First-principles data

Task: estimate the HISS result for O_i point defect near the interface of a-Al2O3 on a-In3GaZn2O8 (2.2 Å into the amorphous Al2O3 from interface 1, bonded to 1 Al + 1 In + 1 O at charge +2, bonded to 2 Al + 1 In at charge -2) (remark: one site in one model; the same calculation in HSE06 missed its lab check).
Answer: U_eff = E(q+1) + E(q−1) − 2E(q) at q = +1 1.17 eV

Task: estimate the RPBE on r2SCAN geometries result for Cd migration by the vacancy mechanism in RuTi (space group Pm-3m) (on Ti's site, paired with a vacancy of Ti, rich limits set by the pure elements or spontaneous vacancies, ignoring other compounds) (remark: the same calculation in r2SCAN missed its lab check; may not be converged with the cell's size; an upper bound; diffusion in real samples may be far faster).
Answer: Q with thermal equilibrium vacancies (Ru-rich limit) 4.51 eV and Q with thermal equilibrium vacancies (Ti-rich limit) 5.99 eV

Task: estimate the B3LYP-D4/C-PCM result for the second transition state in the aqueous cleavage of the Si-Sb bond of SiH2(OH)-SbH2 (a cluster model of antimony-doped silicon) by HF with H3O⁺ (3 further explicit waters, etchant at 1 mol/L, its parts already together, associative path; at this point: Si-Sb breaks and H transfer).
Answer: interatomic distance r(Si-Sb) for the bond to the departing group 3.498 angstrom and magnitude of the imaginary wavenumber 128 cm^-1

Q: What does DD-PBE0 on HSE06 geometries give for a Co-for-Al substitution (CoAl) in AlN (charge -1, spin 3/2, about C3v symmetry, nucleus: Al with 4 N at 1.84 to 1.91 Å, 3.06 Å from the atom with the most spin, mean of 3 alike) (remark: the isotropic part lacks core polarization)?
A: The isotropic ²⁷Al HFCC is 1.42 MHz and the axial part b of the aluminum-27 hyperfine interaction (A∥ = A_iso + 2b) is 0.65 MHz.